Task: estimate the LAK on r2SCAN geometries result for a Ga atom (bonded to 4 O; 2.66 Å from the defect) at interstitial H (charge -1; as a hydroxyl; nearest metals Zn at 2.4 Å, Ga at 2.7 Å, In at 2.8 Å, In at 2.9 Å and Zn at 3.3 Å) in am-InGaZnO4 (remark: such values missed their lab check; a learned potential made the glass; metals trap two of the electrons, and in HSE06 such forms are almost never as stable as charge +1; includes a lasting rearrangement of the glass).
Answer: ⁷¹Ga NMR quadrupolar coupling parameter C_Q 22.1 MHz

Task: estimate the ωB97M-V//r2SCAN+rVV10 result for Zr(NMe2)4 adsorbed on β-Si3N4(0001) with 6.0 F and 6.0 NH per nm² (coverage 0.67 per nm², reacted: split into ZrC6H18N3F (with F from the surface, unbound) and C2H6N (on Si), 1 Zr-N bond opened) (remark: not checked against measurements; other products may be lower).
Answer: reaction energy for chemisorption from the gas, with reaction at the surface (negative = exothermic) -1.56 eV

Q: What does GGA-PBEsol give for the Cu impurity on the (111) surface of cubic platinum in Fm-3m (unreconstructed, with the B step (close-packed, with a triangular microfacet), on the vicinal (332) surface with terraces 12.8 Å wide, one Cu per 8.3 Å of step, with Cu in place of a step-edge Pt atom) (remark: converged only to about 0.04 eV)?
A: The WF shift vs. the pristine surface is -0.07 eV.

Q: What does GGA-PBEsol give for anatase TiO2 with 1 Ga for Ti and 1 interstitial H in 8 formula units (lowest arrangement found, stress-free, space group P1, the ideal anatase cell's axes a ≤ b, single domain at 0 K and fixed strain) (remark: the same calculation in r2SCAN+rVV10 missed its lab check)?
A: The relative permittivity ε_r in the b direction from the D–E chord between ±1 MV/cm is 56.7, the induced polarization along b at 1 MV/cm (stiffer sense) is 4.81 μC/cm2, the energy stored per unit volume in a 1 MV/cm field along the stiffer of the ±b directions is 2.36 J/cm³, the induced polarization along b at 1 MV/cm for the field polarity with the larger response is 5.06 μC/cm2 and the stored energy density ∫E dP from 0 to 1 MV/cm along b, on the softer side of the P–E curve is 2.53 J/cm³.